Relaxed structures from a DFT study of SiF2I2 adsorbed on Si-terminated ZrSi2(021) (axes c < a < b)

They can include metastable forms and reference structures, such as a clean host or a free molecule. Learned potentials proposed many of the starting structures, and made any amorphous part.

A slab (F2I2Si37Zr18), relaxed in rev-vdW-DF2 with the first 30 atoms held:
59
Lattice="9.9472 0 0 -3.7619 9.2084 0 0 0 27.5" pbc="T T F"
Si 2.498 0.55 6
Si 4.559 3.619 6
Si 6.621 6.689 6
Si 7.399 1.712 6.352
Si -0.487 4.781 6.352
Si 1.575 7.851 6.352
Zr 9.669 0.187 7.045
Zr 1.783 3.256 7.045
Zr 3.845 6.326 7.045
Zr 4.782 1.242 7.301
Zr 6.844 4.311 7.301
Zr -1.041 7.381 7.301
Si -0.833 2.787 7.993
Si 1.229 5.856 7.993
Si 3.291 8.926 7.993
Si 2.007 0.879 8.345
Si 4.068 3.949 8.345
Si 6.13 7.018 8.345
Si 5.917 2.707 9.291
Si -1.969 5.777 9.291
Si 0.093 8.846 9.291
Si 8.756 0.8 9.642
Si 0.871 3.869 9.642
Si 2.932 6.939 9.642
Zr 3.141 2.345 10.335
Zr 5.202 5.414 10.335
Zr -2.683 8.484 10.335
Zr 6.14 0.33 10.591
Zr 8.202 3.4 10.591
Zr 0.316 6.469 10.591
Si 0.514 1.888 11.292
Si 2.575 4.952 11.274
Si 4.632 8.019 11.293
Si 5.41 3.048 11.656
Si -2.485 6.116 11.655
Si -0.417 9.195 11.655
Si 7.246 1.814 12.592
Si -0.653 4.882 12.594
Si 1.419 7.966 12.594
Si 2.262 2.953 13.011
Si 4.308 5.998 13.012
Si -3.585 9.089 12.991
Zr 4.565 1.388 13.639
Zr 6.627 4.457 13.64
Zr -1.27 7.534 13.613
Zr -0.391 2.489 13.935
Zr 1.663 5.564 13.857
Zr 3.733 8.629 13.934
Si 1.862 0.969 14.439
Si 5.991 7.119 14.44
Si 3.869 4.082 14.554
Si 6.98 1.991 14.912
Si -0.878 5.079 14.924
Si 1.152 8.099 14.924
I -0.097 2.537 17.264
I 3.785 8.329 17.272
F -2.838 8.57 17.676
Si 9.598 0.223 18.086
F 9.549 0.257 19.678

A slab (F2I2Si37Zr18), relaxed in rev-vdW-DF2 with the first 30 atoms held:
59
Lattice="9.9472 0 0 -3.7619 9.2084 0 0 0 27.5" pbc="T T F"
Si 2.498 0.55 6
Si 4.559 3.619 6
Si 6.621 6.689 6
Si 7.399 1.712 6.352
Si -0.487 4.781 6.352
Si 1.575 7.851 6.352
Zr 9.669 0.187 7.045
Zr 1.783 3.256 7.045
Zr 3.845 6.326 7.045
Zr 4.782 1.242 7.301
Zr 6.844 4.311 7.301
Zr -1.041 7.381 7.301
Si -0.833 2.787 7.993
Si 1.229 5.856 7.993
Si 3.291 8.926 7.993
Si 2.007 0.879 8.345
Si 4.068 3.949 8.345
Si 6.13 7.018 8.345
Si 5.917 2.707 9.291
Si -1.969 5.777 9.291
Si 0.093 8.846 9.291
Si 8.756 0.8 9.642
Si 0.871 3.869 9.642
Si 2.932 6.939 9.642
Zr 3.141 2.345 10.335
Zr 5.202 5.414 10.335
Zr -2.683 8.484 10.335
Zr 6.14 0.33 10.591
Zr 8.202 3.4 10.591
Zr 0.316 6.469 10.591
Si 4.621 8.016 11.248
Si 0.51 1.878 11.295
Si 2.571 4.952 11.272
Si -0.387 9.206 11.643
Si 5.378 3.031 11.662
Si -2.478 6.109 11.66
Si 7.215 1.825 12.586
Si -0.647 4.89 12.642
Si 1.411 7.97 12.585
Si 4.313 6.051 12.947
Si 2.274 2.989 12.99
Si -3.63 9.035 12.97
Zr 6.551 4.447 13.612
Zr -1.253 7.574 13.578
Zr 4.565 1.398 13.736
Zr -0.405 2.502 13.837
Zr 1.69 5.567 13.856
Zr 3.717 8.637 13.855
Si 1.787 0.91 14.331
Si 3.949 4.173 14.463
Si 5.897 7.121 14.549
Si 7.064 1.984 14.924
Si 1.186 8.075 14.921
Si -1.265 5.294 14.997
I 0.644 4.065 16.289
Si 1.878 0.425 16.591
I 4.035 1.713 17.04
F -1.585 8.146 17.126
F 0.783 0.967 17.635

A slab (F2I2Si37Zr18), relaxed in rev-vdW-DF2 with the first 30 atoms held:
59
Lattice="9.9472 0 0 -3.7619 9.2084 0 0 0 27.5" pbc="T T F"
Si 2.498 0.55 6
Si 4.559 3.619 6
Si 6.621 6.689 6
Si 7.399 1.712 6.352
Si -0.487 4.781 6.352
Si 1.575 7.851 6.352
Zr 9.669 0.187 7.045
Zr 1.783 3.256 7.045
Zr 3.845 6.326 7.045
Zr 4.782 1.242 7.301
Zr 6.844 4.311 7.301
Zr -1.041 7.381 7.301
Si -0.833 2.787 7.993
Si 1.229 5.856 7.993
Si 3.291 8.926 7.993
Si 2.007 0.879 8.345
Si 4.068 3.949 8.345
Si 6.13 7.018 8.345
Si 5.917 2.707 9.291
Si -1.969 5.777 9.291
Si 0.093 8.846 9.291
Si 8.756 0.8 9.642
Si 0.871 3.869 9.642
Si 2.932 6.939 9.642
Zr 3.141 2.345 10.335
Zr 5.202 5.414 10.335
Zr -2.683 8.484 10.335
Zr 6.14 0.33 10.591
Zr 8.202 3.4 10.591
Zr 0.316 6.469 10.591
Si 0.512 1.877 11.276
Si 2.571 4.956 11.297
Si 4.641 8.026 11.277
Si 5.404 3.054 11.654
Si -2.477 6.127 11.662
Si -0.425 9.184 11.661
Si 7.228 1.828 12.587
Si -0.639 4.892 12.586
Si 1.411 7.954 12.594
Si 2.244 2.932 12.998
Si 4.325 6.019 13.013
Si -3.552 9.066 13.021
Zr 4.562 1.389 13.622
Zr 6.631 4.46 13.627
Zr -1.247 7.519 13.657
Zr -0.396 2.482 13.866
Zr 3.738 8.637 13.859
Zr 1.674 5.563 13.965
Si 3.947 4.012 14.43
Si 1.824 1.016 14.545
Si 5.942 7.142 14.553
Si 7.025 1.961 14.925
Si -0.886 5.01 14.916
Si 1.203 8.151 14.921
I 2.385 5.185 16.981
I -1.35 6.896 18.045
Si 1.046 6.699 18.52
F 1.69 8.159 18.458
F 1.245 6.175 20.014

A slab (F2I2Si37Zr18), relaxed in rev-vdW-DF2 with the first 30 atoms held:
59
Lattice="9.9472 0 0 -3.7619 9.2084 0 0 0 27.5" pbc="T T F"
Si 2.498 0.55 6
Si 4.559 3.619 6
Si 6.621 6.689 6
Si 7.399 1.712 6.352
Si -0.487 4.781 6.352
Si 1.575 7.851 6.352
Zr 9.669 0.187 7.045
Zr 1.783 3.256 7.045
Zr 3.845 6.326 7.045
Zr 4.782 1.242 7.301
Zr 6.844 4.311 7.301
Zr -1.041 7.381 7.301
Si -0.833 2.787 7.993
Si 1.229 5.856 7.993
Si 3.291 8.926 7.993
Si 2.007 0.879 8.345
Si 4.068 3.949 8.345
Si 6.13 7.018 8.345
Si 5.917 2.707 9.291
Si -1.969 5.777 9.291
Si 0.093 8.846 9.291
Si 8.756 0.8 9.642
Si 0.871 3.869 9.642
Si 2.932 6.939 9.642
Zr 3.141 2.345 10.335
Zr 5.202 5.414 10.335
Zr -2.683 8.484 10.335
Zr 6.14 0.33 10.591
Zr 8.202 3.4 10.591
Zr 0.316 6.469 10.591
Si 0.518 1.887 11.277
Si 2.574 4.946 11.276
Si 4.633 8.026 11.297
Si 5.399 3.046 11.661
Si -2.482 6.123 11.654
Si -0.415 9.197 11.662
Si 7.234 1.815 12.594
Si -0.657 4.897 12.588
Si 1.423 7.961 12.585
Si 2.272 2.927 13.021
Si 4.306 6.001 12.998
Si -3.56 9.089 13.013
Zr 6.624 4.458 13.622
Zr -1.255 7.53 13.627
Zr 4.577 1.38 13.657
Zr -0.386 2.498 13.859
Zr 1.666 5.551 13.866
Zr 3.736 8.633 13.965
Si 6.008 7.081 14.431
Si 3.886 4.085 14.545
Si 1.818 1.003 14.553
Si 7.027 2.012 14.921
Si -0.861 5.03 14.925
Si 1.175 8.079 14.916
I 4.444 8.252 16.981
I 4.474 0.767 18.038
Si 6.868 0.564 18.516
F 7.516 2.022 18.451
F 7.065 0.043 20.011
